First-principles data

compound	space group	system	method	remark	result	lab value
W2SSe2Te	Cm	two-dimensional structure, number of layers: 2	HSE06@PBE	-	theoretical E_g 1.20 eV	-
Bi3SbSeTe5	Cm	(010) surface, 6.5 Å film	PBE+D3	doubtful: it includes the strain energy of another functional's geometry	specific surface energy 0.50 J/m2	-
InSn	Cmme	(010) surface, 6.9 Å film	DFT (PBE)	doubtful	density of states within about 0.2 eV of the Fermi energy 0.434 states/eV per atom	-
CdIn2Se3S	P1	-	HSE06 hybrid DFT	doubtful: it includes the strain energy of another functional's geometry	energy of mixing ΔE_mix (reference states: CdIn2Se4 and CdIn2S4, both in space group I-4) 1.894 meV per atom	-
RuIr6	C2/m	(100) face, 8.5-Å-thick slab	DFT (PBEsol)	-	average nearest-neighbor distance 2.608 Å; distance between the top and bottom atomic planes of the slab 7.508 Å; shortest nearest-neighbor distance 2.552 Å	-
Li3Sb (lithium antimonide)	P6_3/mmc	(11-20) face, 6.8-Å-thick slab	DFT-LDA	-	valence band maximum below the vacuum level 4.39 eV	Li3Sb (α, Na3As type, P63/mmc): ionisation energy 3.9 eV (photoemissive threshold)
MgZnO2	P-4m2	-	DFT (PBEsol)	-	cell volume per atom 11.8 Å³/atom	-
PtCuAl3	P3m1	neutral Al-on-Pt antisite, 30-atom cell, from the pure elements	DFT (PBE)	-	energy of formation 3.68 eV	-
MgSiO3 (magnesium metasilicate)	C2/m	(001) face, 11.1-Å-thick slab	r2SCAN meta-GGA	-	CBM depth below vacuum 2.93 eV	-
Pt10GaAlP2	Pmmm	neutral antisite Al on the Pt sublattice (site 4 of 4), 28-atom simulation cell, with respect to the elemental phases	SevenNet-0 (machine-learned potential)	-	energy of formation -1.48 eV	-
SnGe	P3m1	neutral Cu interstitial, 24-atom cell, Ge-rich	DFT (PBEsol)	-	energy of formation 1.25 eV	-
LaTe3	-	Se substituting for Te (5-fold site) in a sheet, 1 in 24	WC	-	density of states within about 0.4 eV of the Fermi energy 0.267 states/eV per atom	-
alpha-molybdenum diboride	P6/mmm	(11-20) face, 10.6-Å-thick slab	r2SCAN meta-GGA	-	work function Φ 5.30 eV	-
PdNiSi2	Pmn2_1	(010) face, 5.4-Å-thick slab	DFT (PBEsol)	-	density of states within about 0.2 eV of the Fermi energy 0.663 states/eV per atom	-
monoclinic cobalt monogermanide	C2/m	(100) face, 5.6-Å-thick slab	r2SCAN meta-GGA	-	density of states within about 0.2 eV of the Fermi energy 0.705 states/eV per atom	-
HgZnTe2	P6_3mc	-	r²SCAN0	-	theoretical max. energy gap near E_F 1.692 eV; theoretical energy separation between the highest filled and lowest empty states 1.692 eV	-
NaMo3Se3	P6_3/m	(0001) face, 11.2-Å-thick slab	PW91	-	work function Φ 4.32 eV	-
BiSbTeSe2	-	sheet	DFT (PBE)	-	formation enthalpy -0.25 eV/atom	-
rock-salt SnSe	Fm-3m	(110) surface, 10.5 Å film	r²SCAN+rVV10	-	work function Φ 4.15 eV	SnSe (Pnma): work function 3.9 eV
HfZrZn	I4mm	-	DFT-LDA	-	density of states within about 0.2 eV of the Fermi energy 0.965 states/eV per atom; average electron speed at the Fermi level 3.425 10⁵ m/s	-
Sc2TaNbO8	P2	-	SevenNet-0 (machine-learned potential)	-	formation enthalpy -3.15 eV/atom	-
SrMgScCd	P4mm	-	SevenNet-l3i5 (machine-learned potential)	-	wavenumber of the lowest-lying optical phonon at the Brillouin zone centre (negative if imaginary) 71.29 cm⁻¹	-
ScAlIn2O6	R3	-	DFT (PBEsol)	-	formation enthalpy -2.48 eV/atom	-
SnC	P63mc	neutral C vacancy (site 2 of 2), 32-atom cell, C-rich	DFT-LDA	doubtful: it includes the strain energy of another functional's geometry	energy of formation 0.29 eV	-